Simulation summary

Formula	Case	Method	Remark	Electron affinity measured from the bulk E_C to the mean of the two surface vacuum levels [eV]
free-standing (010) slab of monoclinic (P21/c) HfO₂ with 6 cation layers	1×2 cell, bare	one-shot HSE06 on r2SCAN+rVV10 orbitals and geometries	not checked against measurements; the k-mesh can miss a band edge	3.25